{"formula": "Ni4Au3 intermetallic", "sg": "I4/mmm, no. 139", "xc": "DFT (r2SCAN)", "mean density of states in a window of roughly ±0.2 eV centred on EF [states/eV per atom]": 0.782, "spin polarization ratio near the Fermi energy [%]": -59.89, "maximum site-projected spin moment [μ_B]": 0.750}